## gaseous NiO2⁺, doublet, cation of: nickel dioxide
ωB97X-D3(BJ) results
shortest Ni-O distance (center to ligand): 1.665 Å
longest Ni-O distance (center to ligand): 1.818 Å
O-Ni-O angle: 180 degrees